First-principles data

With ωB97M-V//ωB97X-D3(BJ), we obtain for gaseous GaFI (name: fluoroiodogallium) (remark: not checked against measurements; probably a little low, as the bonds to iodine come out too short) an electron affinity (vertical) of 2.46 eV and an anion vertical electron detachment energy (VEDE) of 3.42 eV.
Calculations on an H atom (of a hydroxyl; nearest O at 0.986 and 1.96 Å; its O has Ga at 1.94 Å (which has 4 O), Zn at 2.08 Å (4 O), Zn at 2.11 Å (4 O)) at interstitial H (charge +1; as a hydroxyl; nearest metals Zn at 2.5 Å, Ga at 2.5 Å, Zn at 2.5 Å, Ga at 2.7 Å and Zn at 3.0 Å) in reduced-density amorphous InGaZnO4 (ρ = 5.53 g cm⁻³) with LAK on r2SCAN geometries (remark: such values missed their lab check, which had only other elements; a learned potential made the glass) yield a ²H C_Q of 0.234 MHz and an asymmetry parameter of the nuclear quadrupole interaction of 0.01.
With r2SCAN+rVV10, we obtain for the removal of one surface atom as AlO(g) on bare Al(110) following oxygen adsorption, 13.3 × 10¹⁴ cm⁻² O added (A = 0.90 nm² per surface cell) (remark: not checked against measurements; a rebuilt layer, which a real surface needn't reach; an upper bound) a lowest removal energy found among the sites, with any ligands supplied by the surface of 7.39 eV.
With ωB97M-V//ωB97X-D3(BJ), we obtain for the unimolecular gas-phase decomposition of the rearranged Ti(O)H2 monocation to Ti(O)H + H⁺ (remark: not checked against measurements; unsure, as CCSD(T) disagrees) an energy of dissociation at 0 K of 9.02 eV.
Calculations on the symmetric tilt boundary on the (11-25) plane of hcp osmium, rotation axis [1-100] with DFT-r2SCAN yield a d_min(Os-Os) of 2.35 Å.
Calculations on an O atom (bonded to 1 In, 1 Ga and 2 Zn at 1.87 to 2.45 Å) in a-In–Ga–Zn–O with cation ratio In:Ga:Zn = 2:1:3 (defect-free, melt-quenched sample 2) with DFT-r2SCAN (remark: such values missed their lab check; a learned potential made the glass; the sign means little, as η is near 1) yield an electric quadrupole coupling constant C_Q of the O-17 nucleus of -4.40 MHz and an asymmetry parameter of the nuclear quadrupole interaction of 0.96.
With RPBE//rev-vdW-DF2, we obtain for SiCl2I(ads) → SiCl2(ads) + I(ads) on Si-terminated C54-phase TiSi2(111) (remark: not checked against measurements) a reaction energy relative to isolated adsorbed species, without coadsorbate interactions of -0.15 eV.
Calculations on the gas-phase dissociation InMe(OMe) → InMe + OCH3 with r2SCAN-D4//ωB97X-D3(BJ) (remark: not checked against measurements) yield a bond cleavage energy at 0 K of 1.89 eV.
With ωB97M-V//ωB97X-D3(BJ), we obtain for the gas-phase dissociation Co(SiH3)(CO)2⁺ (rearranged) → Co(CO)2⁺ + SiH3 (remark: not checked against measurements) an energy of dissociation at 0 K of 1.62 eV.
Calculations on a vacant O site in rutile germanium dioxide (charge 0, atom: O with 3 Ge at 1.81 to 1.89 Å, 3.9 Å from the defect) with PBEsol ΔSCF on r2SCAN geometries (remark: such values missed their lab check) yield a binding-energy shift of the O 1s photoemission peak from its position in the defect-free material of 0.41 eV.
Calculations on a surface Ru atom (bonded to 2 H, O and 9 Ru; 1.1 Å below the adsorbate-free surface's top heavy atom) beside reacted SiH3(NMe2) (split into C2H7NSi (on Ru) and 2 × H (on Ru)) on Ru(0001), with a quarter layer of O in hcp hollows (2×2) (coverage 0.99 per nm²) with RPBE ΔSCF on r2SCAN+rVV10 geometries (remark: its lab check passed, but had no case like this; other products may be lower) yield a Ru 3d5/2 core-level binding energy relative to EF (calibrated against one experimental peak) of 279.98 eV and a XPS chemical shift of Ru 3d5/2 from the substrate component of -0.02 eV.
With DFT-HSE06, we obtain for an interstitial H atom adjacent to the O self-interstitial in polar orthorhombic hafnium oxide in Pca2_1, orthorhombic (minimum-energy configuration at every charge state) (remark: not checked against measurements) a ΔE^f (q = -3, EF = Ev, hydrostatic, ΔV/V0 = -1.5%) of 231 meV, a ΔE^f (q = -3, EF = Ev, hydrostatic, ΔV/V0 = +1.5%) of -221 meV, a formation energy at -2% (001) biaxial strain relative to the unstrained crystal, charge state -3, Fermi level at the valence band maximum of 74 meV, a formation energy at +2% (001) biaxial strain relative to the unstrained crystal, charge state -3, Fermi level at the valence band maximum of -272 meV, a formation energy change ΔE_form at the VBM for defect charge -3 (uniaxial stress ∥ [100], -1% strain) of -61 meV and a formation energy change ΔE_form at the VBM for defect charge -3 (uniaxial stress ∥ [100], +1% strain) of 42 meV.
With optB88-vdW//rev-vdW-DF2, we obtain for the reaction AlH2(EtCp)* → AlH2* + (EtCp)* on Al/Ir-terminated IrAl(110) (remark: the same calculation in rev-vdW-DF2 missed its lab check; the path may rise further; only an estimate, as no saddle converged) an apparent activation barrier, referenced to the gas-phase reactant of -3.21 eV.
With r2SCAN+rVV10, we obtain for a full inhibitor layer of (dimethylamino)trimethylsilane (bound by SiMe3(NMe2) + H* → SiC3H9* + C2H7N) on α-cristobalite SiO2(101) with 4.9 single silanols per nm² (1.63 nm² cell, 2.5 molecules per nm²) a slab highest occupied molecular orbital (HOMO) energy, E − E_vac of -6.89 eV and a lowest unoccupied eigenvalue of the slab, aligned to the vacuum level of -0.85 eV.
Calculations on the gas-phase dissociation TaEtCl2⁻ → TaCl2⁻ + C2H5 with ωB97M-V//ωB97X-D3(BJ) (remark: not checked against measurements; a ground state's spin is unsure) yield an energy of dissociation at 0 K of 2.34 eV.
Calculations on perovskite BaTiO3 with 5 Ca for Ba in 8 formula units (one quasi-random cell, stress-free, space group Pmm2, pseudocubic axes a ≤ b ≤ c) with r2SCAN+rVV10 (remark: not checked against measurements; the perovskite cell's tilts and polarity may come from its cation order; includes local shifts around the defects) yield a site-averaged Ti polar displacement δa of 0.000 Å, a mean polar off-centring of titanium along the b axis of 0.000 Å and a mean Ti polar displacement along the c axis of 0.199 Å.
Calculations on La on Ta's site in Ta in Im-3m with r2SCAN + defect scattering theory yield a residual resistivity increase per at.% of defects, dilute limit of 4.24 μΩ cm per at.%.
Calculations on interstitial C next to interstitial H in diamond cubic Si in Fd-3m (in its lowest form at each charge) with DFT-HSE06 yield a lowest principal value of the force dipole tensor at defect charge q = -1, Fermi level at the top of the valence band (positive when it dilates the crystal) of -6.0 eV, an intermediate principal double-force moment of the defect (elastic dipole, positive = expansive), charge -1, Fermi level at the top of the valence band of 2.9 eV and a largest eigenvalue of the defect force-dipole tensor at charge -1, with the Fermi level at the valence band edge (positive when the defect expands the lattice) of 13.8 eV.
With RPBE//r2SCAN+rVV10, we obtain for the removal of one surface atom as PH3(g) on H-covered InP(110) at a coverage of 4.1 H atoms/nm², starting from the clean surface (A = 1.47 nm² per surface cell) (remark: not checked against measurements; an upper bound) a lowest removal energy found among the sites, with any ligands supplied by the surface of 0.42 eV.
Calculations on the Rh–Hg pair (neutral atoms, isolated) (zero of energy at infinitely separated atoms, lowest electronic state obtained) with scalar-relativistic MP2 (remark: not checked against measurements) yield an interaction energy at a separation of 0.4 Å of 8081.2 eV, an interaction energy at a separation of 1 Å of 286.1 eV, an interaction energy at a separation of 1.1 Å of 184.7 eV, an interaction energy at a separation of 1.2 Å of 120.4 eV, an interaction energy at a separation of 1.3 Å of 79.13 eV and an interaction energy at a separation of 1.4 Å of 51.19 eV.
With r2SCAN+rVV10, we obtain for the reaction HfCl4 → HfCl3* + Cl* at a full inhibitor layer of 1-hexyne (bound by BuCCH → C6H9* + ½ H2; 5.4 per nm²), less one molecule per cell, on clean W(110) (slab cell with a surface area of 1.48 nm²) (remark: not checked against measurements; from a constrained structure, not a true saddle; the top may be a constrained point on the way into the layer) a TS energy relative to separated reactants of 0.78 eV and a transition-state destabilization by the inhibitor (positive if raised), inhibited minus uninhibited surface at their respective best sites of 3.80 eV.
With DFT-r2SCAN, we obtain for Mg at the Rh(111)/TiN(111) coincidence interface with Ti-terminated TiN (solute occupying the most open Rh site, one per 1.00 nm², surface cells matched 16:13, rotated by 13.9°, TiN strained -0.4% and -0.4%) (remark: not checked against measurements; an idealized interface, with no sites tried inside the TiN) an E_seg vs. substitutional solute in bulk Rh (E_seg < 0: segregation favored) of 0.90 eV.
With DFT-PBEsol, we obtain for the antipolar Pbca phase of Hf0.5Zr0.5O2 with Sc substituted on 6.25% of the cation sites and 1.56% of the O sites vacant for charge compensation (-3% biaxial strain relative to the polar phase's (111) plane, lowest-energy orientation for this phase, one Hf15Zr15Sc2O63 SQS cell) (remark: not checked against measurements) an energy relative to the polar orthorhombic Pca2_1 film of -16.5 meV per formula unit.
Calculations on a bilayer of α-In2Se3-type Ga2S3 (fourfold side down) in AbBcA BaAcB stacking (stacking order: bottom → top, anions: uppercase) with rev-vdW-DF2 with spin-orbit coupling (remark: not checked against measurements) yield an E_VBM − E_vac(top) at 0.31 of the way from Γ to M of -6.959 eV, a fraction of the VBM state localized on layer 1 from the bottom of 0.00 %, a fraction of the VBM state localized on layer 2 from the bottom of 100 %, an EC(Γ) − E_vac,top of -6.611 eV, a CBM weight on layer 1 from the bottom of 96 % and a CBM weight on layer 2 from the bottom of 4 %.